Computed values

Compound  Symmetry  System  Theory  Remark  Result
AlB4Dy  P6/mmm  -  DFT-r2SCAN  4f moments left out  magnetization M 0.00 μB/atom
MgNaO9Re2Sr2  P4/mmm  (101) surface  DFT-r2SCAN  -  surface formation energy 1.04 J/m²